crystal & symmetry & case & method & four-phonon scattering fraction for heat-carrying modes at 100 K from the Boltzmann transport equation with r2SCAN+U [%] & r2SCAN+U BTE phonon MFP at 50% thermal conductivity accumulation at 100 K [nm] \\
\hline
monoclinic vanadia & C2/m & temperature: 100 & r²SCAN+U & 17.6 & 27.6 \\